{"formula": "CoSi2", "sg": "Fm-3m", "case": "interstitial Na", "xc": "optB86b-vdW on r2SCAN geometries", "remark": "not checked against measurements", "Na defect formation energy (reference: elemental bulk Na) [eV]": 2.85}
{"formula": "wurtzite AlN with Sr on 8.33% of the cation sites and Hf on 8.33% of the cation sites", "case": "stress-free, one quasi-random Al40Sr4Hf4N48 cell, single domain", "xc": "r2SCAN+rVV10", "remark": "not checked against measurements", "piezoelectric coefficient e33 [C/m2]": 1.48, "piezoelectric coefficient e31 [C/m2]": -0.58, "piezoelectric coefficient e15 [C/m2]": -0.38, "e31,f [C/m2]": -1.14}
{"formula": "Pt(CO)(NH3)⁻ + CO⁺ ion-pair channel of gas-phase Pt(CO)2(NH3) under electron impact", "xc": "r2SCAN-D4//ωB97X-D3(BJ)", "remark": "not checked against measurements", "reaction threshold energy from thermochemistry at 0 K [eV]": 14.27}
{"formula": "Ru(EtCp)2 adsorbed on Al-terminated RuAl(100) precovered with 4.3 C2H5 per nm²", "case": "slab area 1.61 × 10⁻¹⁴ cm² per cell", "xc": "rev-vdW-DF2", "Bader charge on the adsorbate (net) [e]": -0.05, "adsorption-induced work function shift Δφ [eV]": -0.45, "largest harmonic frequency of the adsorbed species [cm-1]": 3166}
{"formula": "gas-phase reaction MoCp2Cl2 → MoCpCl2 + Cp", "xc": "ωB97M(2)//PBE0-D3(BJ)", "remark": "not checked against measurements; far from the other functionals", "heat of reaction, ΔH, at 298 K [kJ mol⁻¹]": 309.2}
{"formula": "bare (0001)-oriented ruthenium surface", "case": "C atom (bonded to 3 C and Ru; one of 2 alike) of intact adsorbed tricarbonyl(2,3-dimethylbutadiene)ruthenium, areal coverage of 0.99 per square nanometer", "xc": "r2SCAN on r2SCAN+rVV10 geometries", "remark": "at best metastable, as a reacted form is lower; a charge-transfer final state, so the main line may lie higher", "q_Bader(C) with the core hole (hole charge included) [e]": -1.20, "screening electrons gained by the adsorbate with the core hole (Bader count, which overstates charge transfer)": 0.83}
{"formula": "wurtzite AlN with 8.33% Dy on the cation sublattice", "case": "unstressed, disorder represented by a single Al44Dy4N48 quasirandom cell", "xc": "DFT (PBEsol)", "remark": "the same calculation in r2SCAN+rVV10 missed its lab check", "thickness coupling coefficient kt² [%]": 9.4}
{"formula": "monoclinic HfO2 (-111) surface after fluorination (18.3 × 10¹⁴ F atoms/cm²)", "case": "surface Hf atom (bonded to 4 F and 4 O; 2.2 Å below the adsorbate-free surface's top heavy atom; one of 2 alike) beside reacted HfI4 (split into HfI3 (on F) and I (on Hf)), areal coverage of 0.76 per square nanometer", "xc": "PBEsol ΔSCF on r2SCAN+rVV10 geometries", "remark": "its lab check passed, but had no case like this; the surface is metastable, as it has a lower form; its calibration, in a metal, may not carry over; other products may be lower; less sure, as electrons probably drifted into a level that the hole pulls down; less sure for a transition metal in a compound", "Hf 4f7/2 XPS binding energy referred to the vacuum level of the surface before adsorption and calibrated to a single measured peak [eV]": 24.36}
{"formula": "deposition of RhAl(s) from Rh(CH2CHCH2)3(g) and 3 AlH(CH3)2(g), releasing 2 Al(CH3)3(g) and 3 CH3CHCH2(g)", "xc": "RPBE//rev-vdW-DF2", "remark": "this method missed its lab check, putting depositions too far uphill", "reaction energy without zero-point or thermal corrections [eV]": -5.75, "reaction free energy ΔG(T = 200 °C, pi = 1 bar for each gas) [eV]": -6.28, "reaction free energy ΔG(T = 300 °C, pi = 1 bar for each gas) [eV]": -6.45, "reaction free energy ΔG(T = 400 °C, pi = 1 bar for each gas) [eV]": -6.60}
{"formula": "bare W(110)", "case": "reaction [C2H3O2]* + Mo(NtBu)2(NMe2)2 → NMe2* + [C2H3O2]Mo(NtBu)2(NMe2)* (Mo(NtBu)2(NMe2)2 = bis(tert-butylimido)bis(dimethylamido)molybdenum) at a full inhibitor layer of acetic acid (bound by AcOH → C2H3O2* + ½ H2; 7.4 per nm²), less one molecule per cell,, 1.48 nm² cell, gas at 10 Pa", "xc": "transition-state theory on r2SCAN+rVV10", "remark": "not checked against measurements; from a constrained structure, not a true saddle; the final products' energy is unknown; with estimated vibrations", "log10(net TOF / s⁻¹) at 150 °C, without competing reactions": -58.3, "log10(net TOF / s⁻¹) at 250 °C, without competing reactions": -48.4, "log10(net TOF / s⁻¹) at 350 °C, without competing reactions": -41.7}
{"formula": "gas-phase insertion reaction of SiH2 with HfF4 giving Hf(SiH2F)F3", "xc": "transition-state theory with Eckart tunneling on r2SCAN-D4//ωB97X-D3(BJ)", "remark": "the same calculation in ωB97M-V missed its lab check on rates; in ωB97M-V at 300 °C it's limited by collisions, so only an upper bound; overstated, as the saddle lies below the reactants; may be far slower at low pressure", "log₁₀ of the second-order rate constant (cm³ molecule⁻¹ s⁻¹) in the infinite-pressure limit at 100 °C": -9.4, "log₁₀ of the second-order rate constant (cm³ molecule⁻¹ s⁻¹) in the infinite-pressure limit at 200 °C": -9.3, "log₁₀ of the second-order rate constant (cm³ molecule⁻¹ s⁻¹) in the infinite-pressure limit at 300 °C": -9.3, "log₁₀ of the second-order rate constant (cm³ molecule⁻¹ s⁻¹) in the infinite-pressure limit at 400 °C": -9.2}
{"formula": "zb-Al0.67Sc0.33N supercell with Zn substituted at 6.25% of the cation positions and 2.08% of the N positions emptied to compensate", "case": "unstressed, disorder represented by a single Al29Sc16Zn3N47 quasirandom cell", "xc": "DFT (PBEsol)", "remark": "not checked against measurements", "energy above the wurtzite phase [meV per formula unit]": 106.2}
{"formula": "AlH(CH3)2(ads) → AlH(CH3)(ads) + CH3(ads) on NiAl(110) (Al/Ni termination, Al precoverage 12.8 nm⁻²)", "case": "slab area 0.94 × 10⁻¹⁴ cm² per cell", "xc": "optB88-vdW//rev-vdW-DF2", "remark": "this method puts whole depositions too far uphill; an adsorbed state may be short-lived; the surface itself rearranges", "reaction energy with each species adsorbed separately [eV]": 0.08}
{"formula": "zinc blende boron nitride", "case": "boron interstitial (B_i), charge +2, spin 1/2, about C3v symmetry, nucleus: N with 5 B at 1.48 to 1.71 Å, 1.48 Å from the atom with the most spin, mean of 3 alike", "xc": "DD-PBE0 on HSE06 geometries", "remark": "this charge is never the stable one", "¹⁴N Fermi contact hyperfine constant [MHz]": 6.38, "axial part b of the ¹⁴N hyperfine interaction (A∥ = a_iso + 2b) [MHz]": 2.48, "¹⁴N quadrupole coupling constant e²qQ/h [MHz]": -1.11, "N↑ − N↓ in the atom's Voronoi cell [electrons]": 0.041}
{"formula": "dissociative ionization of gas-phase SiF2(NiPr2) by electron impact to give SiF(NiPr2)⁺ + F + 2e⁻", "xc": "ωB97M-V//ωB97X-D3(BJ)", "remark": "not checked against measurements", "reaction threshold energy from thermochemistry at 0 K [eV]": 12.64}
{"formula": "gaseous Mo(PF3)2⁺", "case": "sextet, cation of: bis(trifluorophosphine)molybdenum", "xc": "ωB97X-D3(BJ)", "remark": "a ground state's spin is unsure", "ZPE [eV]": 0.569}
{"formula": "reaction vtms* → Si(CH3)3* + CH2CH* on Al-terminated θ-CuAl2(001)", "case": "vtms: vinyltrimethylsilane, SiC5H12", "xc": "harmonic transition-state theory on rev-vdW-DF2", "remark": "this method missed its lab check on barriers", "log10 k_fwd (s⁻¹) at 200 °C": 0.1, "log10 k_fwd (s⁻¹) at 300 °C": 2.2, "log10 k_fwd (s⁻¹) at 400 °C": 3.7, "log10(k_rev/s⁻¹) at 300 °C, per site at unit coverages": 1.4, "log10 of the reactive sticking probability at 300 °C": -3.2}
{"formula": "[Cu(C3H2O4)(H2O)3](aq)", "case": "square pyramidal, doublet, ligand bound by 2 carboxyl O; ligand, in any protonation state: malonate", "xc": "ωB97M-V/SMD//B3LYP-D4 with 12 explicit outer waters", "total IAO charge of the explicit outer hydration shell [e]": 0.05}
{"formula": "IrCl2* → IrCl* + Cl* on Ir(111)", "xc": "optB88-vdW//rev-vdW-DF2", "remark": "the same calculation in rev-vdW-DF2 missed its lab check; a bond is so stretched that an adsorbate may be little more than its pieces", "activation energy (Ea) relative to the adsorbed reactant state [eV]": 0.20}
{"formula": "gas-phase dissociative ionization e⁻ + Mo(MeCp) → Mo⁺ + MeCp + 2 e⁻", "xc": "PBE0-D3(BJ)//ωB97X-D3(BJ)", "remark": "not checked against measurements", "reaction threshold energy from thermochemistry at 0 K [eV]": 9.27}
{"formula": "isolated slab with 3 metal-atom layers built from bulk P42/nmc Hf0.5Zr0.5O2 in the (101) orientation", "case": "indices in the a, b, c = 3.6, 3.6, 5.2 Å setting, Hf/Zr alternating plane by plane, after adsorption of 4 H2O per side per 45 Å² cell", "xc": "one-shot HSE06 on r2SCAN+rVV10 orbitals and geometries", "remark": "not checked against measurements", "E(parent bulk) − E(monoclinic P21/c bulk) [meV per cation]": 125.9}
{"formula": "gas-phase ion-pair dissociation e⁻ + SO2Cl2 → SO2Cl⁺ + Cl⁻ + e⁻", "xc": "r2SCAN-D4//ωB97X-D3(BJ)", "remark": "not checked against measurements", "reaction threshold energy from thermochemistry at 0 K [eV]": 8.92}
{"formula": "random fcc Cu0.917Ge0.083 alloy sheared on (111) by half of 1/6[11-2]", "case": "segregation not included", "xc": "r2SCAN meta-GGA", "remark": "not checked against measurements", "generalised stacking fault energy [mJ/m²]": 142}
{"formula": "Cl/Si(001)-(2×1) surface", "case": "reaction BH3(g) + Cl* → BH2* + HCl(g) (exchange with a surface group; the two bonds swap partners) at a surface Si atom, simulation box cross-sectional area: 2.36 nm2", "xc": "r2SCAN+rVV10", "surface-normal dipole of the simulation cell at the TS minus that of the surface before reaction (positive outwards) [e Å]": 0.07, "net Hirshfeld charge on the reacting Si centre at the saddle point [e]": 0.07, "net Hirshfeld charge on the reacting Cl centre at the saddle point [e]": -0.18, "net Hirshfeld charge on the reacting B centre at the saddle point [e]": -0.03, "net Hirshfeld charge on the reacting H centre at the saddle point [e]": 0.02, "difference in surface-normal dipole per cell, reacted surface without any gaseous product minus the step's starting surface (positive towards the vacuum) [e Å]": 0.06}
{"formula": "Ag3 cluster adsorbed on clean alpha-Al2O3(0001)", "case": "lowest-energy structure found, unreacted with the surface", "xc": "r2SCAN+rVV10", "remark": "this method missed its lab check; the flat form isn't level", "−E_form per atom of the adsorbed cluster, relative to isolated adatoms (positive = stable) [eV]": 0.91, "E_detach (one atom to an isolated adatom) [eV]": 0.87, "E/atom above the bulk metal [eV]": 1.37, "cluster binding energy per atom with respect to atoms in vacuum (> 0 if bound) [eV]": 1.80}
{"formula": "gaseous Co(MeCp)2", "case": "name: bis(methylcyclopentadienyl)cobalt", "xc": "ωB97X-D3(BJ)", "shortest distance from the central cobalt atom to a ligand carbon atom [angstrom]": 2.081, "maximum centre-to-ligand Co–C distance [angstrom]": 2.138, "MeCp-Co-MeCp angle [degrees]": 179}
{"formula": "O-deficient orthorhombic Pca2_1 Hf0.5Zr0.5O2 with uncompensated vacancies on 3.12% of the O sites", "case": "(001)-oriented film, ε = 0% (biaxial), one Hf16Zr16O62 special quasirandom structure, monodomain, x1 along the long cell axis, x3 along P referenced to fluorite", "xc": "DFT-LDA", "remark": "not checked against measurements", "C44 [GPa]": 91, "C55 [GPa]": 98, "C66 [GPa]": 137}
{"formula": "amorphous In-Ga-Zn oxide (In:Ga:Zn = 3:1:1)", "case": "O atom (of a hydroxyl; neighbours In at 2.20 Å (which has 6 O), In at 2.24 Å (6 O); H at 0.970 Å; 0.97 Å from the defect) at interstitial H (charge -1; as a hydroxyl; nearest metals In at 2.6 Å, In at 2.6 Å, In at 3.2 Å, Ga at 3.3 Å and Zn at 3.7 Å)", "xc": "r2SCAN meta-GGA", "remark": "such values missed their lab check; a learned potential made the glass; metals trap two of the electrons, and in HSE06 such forms are almost never as stable as charge +1; the sign means little, as η is near 1", "¹⁷O quadrupolar coupling constant C_Q [MHz]": -6.53, "quadrupole asymmetry parameter η": 0.87}
{"formula": "low quartz (silica)", "case": "silicon interstitial (Si_i), charge +2, C1 symmetry, local vibrational mode: the highest of 3 found about its light atoms, mostly of atoms other than the defect's Si, in a phonon gap", "xc": "RPBE at r2SCAN's lattice", "remark": "its lab check passed, but had no case like this; further local modes may be missing", "harmonic vibrational frequency [cm-1]": 980}
{"formula": "SiCl2N(C(CH3)(NCH(CH3)2))(CH(CH3)2) adsorbed on Co/Si-terminated CoSi(100)", "xc": "rev-vdW-DF2", "Bader charge on the adsorbate (net) [e]": -0.32, "adsorbate-induced work function change, one adsorbate per 1.56 nm² [eV]": -0.66, "largest harmonic frequency of the adsorbed species [cm-1]": 3103}
{"formula": "SiO2/4H-SiC (polar faces)", "case": "C atom (bonded to 1 C at 1.38 Å and 2 Si at 1.84 to 1.87 Å; bonded to the added C; 3.3 Å into the 4H-SiC from the interface at the C face (000-1) of 4H-SiC) at interstitial C (charge 0; 2.4 Å into the 4H-SiC from the interface at the C face (000-1) of 4H-SiC) in a stack", "xc": "HSE06 ΔSCF", "remark": "atoms' shifts narrowly missed their lab check; one small model of the interface", "C 1s core-level shift (CLS) referenced to the average binding energy inside the 4H-SiC with the defect absent [eV]": 0.39}
{"formula": "surface reaction CH2NH2(a) → CH2NH(a) + H(a) on the Si termination of HfSi(210) (unit cell axes b < c < a)", "xc": "harmonic transition-state theory on optB88-vdW//rev-vdW-DF2", "remark": "the same calculation in rev-vdW-DF2 missed its lab check on barriers", "log10 k_fwd (s⁻¹) at 200 °C": 3.2, "log10 k_fwd (s⁻¹) at 300 °C": 4.9, "log10 k_fwd (s⁻¹) at 400 °C": 6.0, "log10(k_rev/s⁻¹) at 300 °C, per site at unit coverages": 2.4}